{"compound": "α-cristobalite SiO2(101) with 4.9 single silanols per nm²", "system": "band of the rock of CH3 bonded to C (mixed with the C-C stretch of CH3 bonded to C; the 4th highest in wavenumber of 5 such; 2 modes per cell) at the reacting site after the step O-HfCl3* + tBuOH → O-HfCl2(OtBu)* + HCl (earlier: HfCl4 binds at O-H and loses Cl as HCl), 1.6 nm² cell", "method": "r2SCAN+rVV10", "remark": "such values missed their lab check in r2SCAN+rVV10; the product may have lower forms", "harmonic wavenumber (intensity-weighted mean) [cm-1]": 919, "harmonic wavenumber with D in place of H [cm-1]": 740}
{"compound": "amorphous HfO2 with 6.7 OH groups per square nanometer", "system": "reaction O-H* + O-HfCl3* → (O)2HfCl2* + HCl (later ligand exchange; following O-H* + HfCl4 → O-HfCl3* + HCl; the grafted Hf is bonded to one O and one OH of the surface), 1.19 nm² cell", "method": "RPBE//r2SCAN+rVV10", "remark": "not checked against measurements; may be largely strain; one patch of a glass that a learned potential made", "reaction energy (to the separated products) [eV]": 0.96, "reaction energy (to the adsorbed products, before desorption) [eV]": 0.92, "desorption energy of the gaseous product [eV]": 0.04}